* iron monoaluminide (Pm-3m, #221), (110) face, 6.1 Å thick film: PBEsol density of electronic states g(E) within roughly 0.2 eV on either side of the Fermi level 1.298 states/eV per atom, spin polarization around the Fermi energy -70.47 %, maximum local spin moment 1.888 Bohr magnetons
* In2Ga2AlN5 (R3m), neutral In vacancy (site 2 of 2), 40-atom cell: LDA (remark: doubtful: the moment doesn't fit the electron count, so bands are partly filled on this k-mesh) theoretical width of the largest electronic gap close to EF 0.961 eV, theoretical energy of the lowest unoccupied state relative to the highest occupied state 0.000 eV
* TaNbC2, (110)-oriented film, ~11 Å slab cut parallel to the {100} planes of the cubic parent structure: PBEsol a-axis lattice constant 4.431 Å, b-axis length 4.449 Å, ⟨dNN⟩ 2.167 Å, thickness between the outermost atoms 9.041 Å
* Ge4Si (C2/m), neutral Ge vacancy (site 4 of 4), 30-atom cell: PBE (remark: doubtful) total magnetic moment per cell 0.001 Bohr magnetons
* MgZnO2 (P-4m2), Ag substituting for Mg, 1 in 8: PBEsol total magnetic moment per cell 1 Bohr magnetons, maximum local spin moment 0.310 Bohr magnetons
* nevskite (bismuth monoselenide), Bi_Se^0 (site 3 of 3), 36-atom host supercell: PBE+D3(BJ) average displacement of first-nearest-neighbor atoms away from the defect site 0.015 Å, maximum displacement of a host atom from its unrelaxed position 0.125 Å
* yttrium(III) chloride (C2/m, #12), two-dimensional (2D) nanosheet, layer count 1: r2SCAN+D3(BJ) electron affinity χ 3.2 eV
* HfRe2 (P63/mmc), (10-10) surface, 13.6 Å film: PET-MAD-S 1.6 (machine-learned potential) surface energy σ 3.1 J/m²